First-principles data

Au5 Sn1 (R32) by PET-OMat-S (machine-learned potential) => formation energy -0.06 eV/atom; vs experiment: formation enthalpy = -34.8 kJ/mol (ζ′, hcp)
Cu2CoSn (Fm-3m) by WC => volume 13.3 Å³/atom